Calculated properties

Sc3Sb2Te in P6_3/mmc, #194, +2% uniaxial deformation along [1-100], cell otherwise fixed by MACE-MPA-0 (machine-learned potential) => elastic strain energy 3.207 meV per atom, applied uniaxial stress (σ > 0 for tension) 1.964 GPa
gallium aluminum indium nitride Ga4AlInN6 in R3, #146, +2% isotropic strain within the (11-20) plane by SevenNet-0 (machine-learned potential) => elastic strain energy 9.081 meV per atom, mean biaxial stress (tension positive) 5.875 GPa
Ti-Pd compound TiPd3 in Pmmn, #59, (001) biaxial strain, ε∥ = +3%, ε⊥ = 0 by MEAM (force field) => elastic strain energy 30.38 meV per atom, mean biaxial stress (tension positive) 9.980 GPa
Hf-Cd-Al compound Hf5Cd4Al in P4/mmm, #123, (001) biaxial strain, ε∥ = +1.5%, ε⊥ = 0 by PET-MAD-S 1.6 (machine-learned potential) => elastic strain energy 6.264 meV per atom, mean biaxial stress (tension positive) 3.223 GPa
Mo3PtB4 in Pmmm, +0.5% uniaxial strain along [100] by PET-OMat-S (machine-learned potential) => elastic strain energy 0.201 meV per atom, applied uniaxial stress (σ > 0 for tension) 1.196 GPa
HfMoZr4N6 in Pm, -1.2% uniaxial strain along [001] by MACE-MPA-0 (machine-learned potential) => elastic strain energy 1.368 meV per atom, applied uniaxial stress (σ > 0 for tension) -3.082 GPa
Mn-Au compound MnAu5 in Pmmn, #59, +1.2% isotropic strain within the (100) plane by SevenNet-0 (machine-learned potential) => elastic strain energy 0.655 meV per atom, mean biaxial stress (tension positive) 0.493 GPa
η-AuSn4 in Ccce, #68, shear strain of +2.25% between the [100] and [010] directions by DFT-r2SCAN (remark: doubtful) => elastic strain energy 0.497 meV per atom